PSF3 (Pmn21) / HSE06+D3 / computed electronic band gap 6.04 eV
tetragonal PdNiGe (palladium nickel germanide) (P4/nmm) / hybrid DFT (HSE06) / computed electronic band gap 0.00 eV
LN-type ZnTiO3, +2.25% [0001]/[1-100] shear strain / DFT (LDA) / computed electronic band gap 2.89 eV; vs experiment: unstrained ZnTiO3 (R-3): band gap = 3.06 eV
MnRh2SeO8 (P2/m), on the lattice of MnRh2TeO8 / OFR2 / computed electronic band gap 0.00 eV
rhombohedral NiMoF6 (nickel molybdenum fluoride) (R-3), +2.4% strain applied along the [0001] axis / M06-SX / computed electronic band gap 2.91 eV
tetragonal Sr2Ca2Sb2Se (I4/mmm), 1 GPa / DFT-PBEsol / computed electronic band gap 0.62 eV
Na4Y2ScInTe8 (C2/m) / B1WC / computed electronic band gap 0.24 eV
4H-Ge, +3% strain applied along the [0001] axis / hybrid DFT (HSE06) / computed electronic band gap 0.21 eV
cubic Ag4TeO4S (P213), 5 GPa / DFT-PBEsol / computed electronic band gap 1.22 eV
orthorhombic RuNi5 intermetallic (Cmmm) / DFT-PBEsol / computed electronic band gap 0.00 eV
Zr2GeC MAX phase, +1.5% isotropic strain within the (0001) plane / hybrid DFT (HSE06) / computed electronic band gap 0.00 eV
rhombohedral KIrF6 (potassium iridium fluoride) (R-3m) / hybrid DFT (HSE06) / computed electronic band gap 1.81 eV